r2SCAN meta-GGA run on As₃SbSe₃Te₃, two-dimensional (2D) nanosheet (remark: doubtful) finished: CBM depth below vacuum = 4.78 eV
rSCAN run on ScGe₂SbSe₅, two-dimensional (2D) nanosheet (remark: doubtful) finished: CBM depth below vacuum = 4.08 eV
DFT-LDA run on rutile TiO2 (P42/mnm), (110) surface, 12.9 Å film finished: CBM depth below vacuum = 5.60 eV; vs expt.: TiO2 (rutile, P42/mnm): electron affinity 3.9 eV (approximate)
GGA-PBE run on WSSe, two-dimensional (2D) nanosheet (remark: doubtful) finished: CBM depth below vacuum = 3.41 eV
HSE06 hybrid DFT run on wurtzite magnesium monoxide (No. 186), (10-10) slab, 8.6 Å thick layer finished: CBM depth below vacuum = 2.23 eV; vs expt.: MgO (Fm-3m): electron affinity 1 eV
GGA-PBE run on Ti₂N₂O (No. 36), (110) slab, 5.2 Å thick layer finished: CBM depth below vacuum = 2.67 eV
optB88-vdW run on SnSb₂Te₄ (No. 166), two-dimensional (2D) nanosheet, thickness 1 layer finished: CBM depth below vacuum = 4.47 eV
HSE06@PBE run on zinc-blende tin monocarbide, (110) slab, film thickness: 3.6 Å, termination: H finished: CBM depth below vacuum = 1.62 eV
DFT-LDA run on InAl₂GaSe₆ (No. 8), two-dimensional (2D) nanosheet, thickness 1 layer (remark: doubtful) finished: CBM depth below vacuum = 5.53 eV
r2SCAN meta-GGA run on GaAl2P3 (Imm2), (100) surface, 5.8 Å film finished: CBM depth below vacuum = 5.12 eV
GGA-PBEsol run on Ge5C (I-4m2), (100) surface, 3.7 Å film, hydrogen-capped finished: CBM depth below vacuum = 3.71 eV
GGA-PBEsol run on rock-salt PbS (Fm-3m), (001) surface, 17.5 Å film finished: CBM depth below vacuum = 3.54 eV; vs expt.: PbS (Fm-3m): electron affinity 4.6 eV (300 K)
r2SCAN meta-GGA run on TiSnSe₄ (No. 74), (110) slab, 5.3 Å thick layer finished: CBM depth below vacuum = 5.18 eV
PBE+D3(BJ) run on Cd₂AsCl (No. 156), (11-20) slab, 6.8 Å thick layer finished: CBM depth below vacuum = 4.19 eV
HSE06@PBE run on rock-salt lead monoselenide, (001) slab, 18.3 Å thick layer finished: CBM depth below vacuum = 3.59 eV; vs expt.: PbSe (Fm-3m): electron affinity 4.2 eV
HSE06 hybrid DFT run on ScCuS₂ (No. 156), (11-20) slab, 5.6 Å thick layer finished: CBM depth below vacuum = 3.60 eV